Calculated properties

optB88-vdW//r²SCAN+rVV10 gives the reaction Co(CO)3(NO) → Co(CO)3(NO)* (between the inhibitors) at a full inhibitor layer of (dimethylamino)trimethylsilane (bound by SiMe3(NMe2) → SiC5H14N* + ½ H2; 1.9 per nm²) on clean ruthenium (0001) surface (1.57 nm² supercell) (remark: not checked against measurements; the inhibitors move aside, over an unknown barrier; the top may be a constrained point on the way into the layer) an apparent barrier (transition state vs. separated reactants) of 0.18 eV and a ΔE‡ (from the adsorbed state) of 0.67 eV. transition-state theory on r²SCAN+rVV10 predicts that the reaction Ru(EtCp)2 → C14H17Ru* + H* (by C-H scission; Ru(EtCp)2 = bis(ethylcyclopentadienyl)ruthenium) at a full inhibitor layer of (dimethylamino)trimethylsilane (bound by SiMe3(NMe2) → SiC5H14N* + ½ H2; 2.0 per nm²) on clean rhodium (111) surface (0.99 nm² supercell, gas pressure 10 Pa) (remark: not checked against measurements; r2SCAN+rVV10's magnetism here may be an artefact; with estimated vibrations) has a log10 of the reverse rate constant in s⁻¹ at 250 °C of 6.0 and a log10 of the reaction probability per surface collision at 250 °C of -4.1.